Computed values

Crystal & Symmetry & Functional & D$_{calc}$ [g cm⁻³] & Mean nearest-neighbour (NN) spacing [angstrom] & Lattice parameter a [angstrom] & c-axis length [angstrom] & Average distance from the W site to its 12 nearest neighbors [angstrom] \\
\hline
Co$_3$Ru$_3$TaW & P4mm & r²SCAN & 13.54 & 2.585 & 3.736 & 7.423 & 2.642 \\